Task: estimate the r2SCAN meta-GGA result for H in hcp Ru at the symmetric tilt grain boundary with boundary plane (11$\bar{2}$3) and rotation axis [1$\bar{1}$00] (substituting for Ru 0.7 Å from the boundary plane, one solute atom per 0.83 nm²) (remark: this method missed its lab check; the solute relaxes over 1 Å off that site).
Answer: energy of the segregated solute minus that of the solute on an interstitial site in bulk Ru 1.03 eV